interstitial hydrogen near the SiO₂/Si(111) heterointerface, amorphous SiO₂ layer, 5.3 Å away from interface 2, bonded to 1 oxygen when the charge is +1 and to 1 silicon when it is -1 by r²SCAN (remark: one site in one model; shallow levels aren't counted) → stable charge with the Fermi level at the VBM of Si 1 e, stable charge with the Fermi level at the CBM of Si -1 e
nitrogen vacancy (V_N) in the vicinity of the Si₃N₄/Si(001) interface, depth 0.5 Å in Si (interface 2), site coordinated by 3 Si by TASK (remark: one site in one model; shallow levels aren't counted) → stable charge with the Fermi level at the VBM of Si 1 e, stable charge with the Fermi level at the CBM of Si -1 e